Computed values

| crystal | space group | experimental value | theory | calculated energy band gap [eV] |
|---|---|---|---|---|
| geikielite (magnesium titanium trioxide) | R-3, No. 148 | band gap = 3.7 eV (298 K) | an optimally tuned hybrid | 6.0 |